* Zn₆Ni₅Mn (space group Immm, No. 71): PET-OMat-S (machine-learned potential) enthalpy of formation -0.20 eV atom⁻¹
* AlZnMg₆ (space group C2/m, No. 12), Li_Zn, 1/4 substitution: hybrid DFT (HSE06) electronic DOS in a window of about ±0.4 eV centered on the Fermi energy 0.315 states/eV per atom
* Ag₃SiTe₄ (space group I-42m, No. 121): vdW-DF2 electronic DOS in a window of about ±0.4 eV centered on the Fermi energy 0.506 states/eV per atom
* 4H-SiC (space group P6₃mc, No. 186), Ag_Si (site 1 of 2), 1/16 substitution: DFT (r2SCAN) (remark: doubtful: the moment doesn't fit the electron count, so bands are partly filled on this k-mesh) net spin magnetisation per cell 1.433 Bohr magnetons, largest local magnetic moment (spin contribution) 0.226 Bohr magnetons
* PbGaMg₄ (space group P4/mmm, No. 123): DFT-LDA volume per atom 23.5 Å3/atom
* GaZnPd₂Sr (space group I-4m2, No. 119): hybrid DFT (HSE06) electronic DOS in a window of about ±0.4 eV centered on the Fermi energy 0.357 states/eV per atom
* Ag₆La₂Ca (space group P6/mmm, No. 191): DFT (r2SCAN) electronic DOS in a window of about ±0.4 eV centered on the Fermi energy 0.653 states/eV per atom
* In2Al4AsSb5 (space group P1), neutral Sb-on-In antisite (next to 1 As and 3 Sb), 24-atom cell, from the pure elements: hybrid DFT (HSE06) (remark: doubtful: it includes the strain energy of another functional's geometry) E_form 1.64 eV
* CoIrTa₄ (space group P4/mcc, No. 124), (101) face, 7.8 Å slab: DFT-LDA electronic DOS in a window of about ±0.2 eV centered on the Fermi energy 1.020 states/eV per atom
* TaHf₂TiSe₈ (space group P2/m, No. 10), Bi_Hf (site 1 of 2), 1/4 substitution: rVV10 substitution energy E_sub 4.10 eV
* Ta₂ZrC₃ (space group C2/c, No. 15), neutral Hᵢ, 36-atom supercell: rMS-RPBEl electronic DOS in a window of about ±0.4 eV centered on the Fermi energy 0.269 states/eV per atom
* V4InC2As (space group P-6m2), Cr substituting for V (site 2 of 2), 1 in 16: DFT (r2SCAN) electronic DOS in a window of about ±0.4 eV centered on the Fermi energy 0.626 states/eV per atom
* CoSrAsO₆ (space group P312, No. 149), (11-20) face, 7.3 Å slab: hybrid DFT (HSE06) IP 7.66 eV
* Ba2AgHg3Ga6 (space group P-6m2): DFT (PBEsol) volumetric mass density 8.566 g/cm³, average nearest-neighbor distance 2.899 angstrom, cell parameter a 5.877 angstrom, cell length c 9.090 angstrom, average distance from Ag to its 6 nearest neighbors 2.777 angstrom, average distance from Hg to its 6 nearest neighbors 2.856 angstrom
* Sc₂SbTe (space group R3m, No. 160), (11-20) face, 4.0 Å slab: MS0 (remark: doubtful: it includes the strain energy of another functional's geometry) E_surf 0.73 J/m2
* ReWS₂Se₂ (space group Cm, No. 8), two-dimensional structure, 2-layer: r²SCAN+D3(BJ) spectral absorptance of the suspended film at a wavelength of 589 nm 8.393 %, spectral absorptance of the suspended film at a wavelength of 193 nm 25.72 %
* PbLi₂GeCl₆ (space group R3, No. 146): hybrid DFT (HSE06) calculated max. energy gap near EF 4.744 eV, calculated ε(lowest unoccupied) − ε(highest occupied) 4.744 eV
* hexagonal close-packed Al, (10-11) face, 19.6 Å slab: hybrid DFT (HSE06) E_vac − EF 4.07 eV; vs measured: Al (α-Al, fcc, Fm-3m): work function = 4.28 eV
* GaAgMg₂Se₄ (space group I-42m, No. 121), (100) face, 6.0 Å slab: hybrid DFT (HSE06) E_surf 0.65 J/m2
* Cu₄Ag₃ (space group P1, No. 1), neutral V_Cu (next to 5 Ag and 7 Cu), in the copper-rich limit, using a cell of 35 atoms: DFT (r2SCAN) E_form 0.85 eV
* AgNiLa₂ (space group P2₁/m, No. 11), neutral Laᵢ, 32-atom supercell: vdW-DF2 electronic DOS in a window of about ±0.4 eV centered on the Fermi energy 0.940 states/eV per atom
* AlGa₂InSb₄ (space group P-42m, No. 111), Sn_Ga, 1/8 substitution: DFT (r2SCAN) cell parameter a 6.298 angstrom, cell length c 6.292 angstrom, mean dopant-site bond length (CN = 4) 2.871 angstrom, volumetric strain based on volume per atom 2.234 %
* CuIrMg₂O₆ (space group R3, No. 146), Cd_Cu, 1/4 substitution: AM05 (remark: doubtful: it includes the strain energy of another functional's geometry) substitution energy E_sub -0.44 eV
* Ge₂VF₈ (space group C2/m, No. 12), neutral Geᵢ, 33-atom simulation cell, with respect to the elemental phases: rVV10 (remark: doubtful) E_form -0.19 eV
* CoNi4Al3 (space group Cmmm): SevenNet-0 (machine-learned potential) elastic-constant Debye temperature TD 424.1 K
* Lu₂Y₂S₃O₄ (space group Amm2, No. 38): MACE-MPA-0 (machine-learned potential) bulk modulus B0 92 GPa
* AlTiN (space group I-4m2, No. 119), neutral V_Al, 30-atom simulation cell, with respect to the elemental phases: PET-OMat-S (machine-learned potential) E_form 1.23 eV
* Co₆TaTi₅ (space group Cmmm, No. 65): EAM (force field) (remark: without LO-TO splitting) highest phonon wavenumber at q = 0 (without LO–TO splitting) 303 cm-1
* Ca2Zn2SiGe (space group P-6m2), neutral Ca vacancy, 24-atom cell, from the pure elements: rMS-RPBEl (remark: doubtful: it includes the strain energy of another functional's geometry) E_form 3.21 eV
* AgPt₅Si (space group P4/mmm, No. 123), neutral Hᵢ, 28-atom supercell: LAK electronic DOS in a window of about ±0.4 eV centered on the Fermi energy 0.628 states/eV per atom
* PbMgS₂ (space group R-3m, No. 166), (11-20) face, 9.7 Å slab: PET-OMat-S (machine-learned potential) E_surf 0.53 J/m2
* BiSb₅Se₂Te₇ (space group P3m1, No. 156), S_Se (3-fold site), 1/6 substitution: SevenNet-l3i5+D3(BJ) (machine-learned potential) substitution energy E_sub 0.00 eV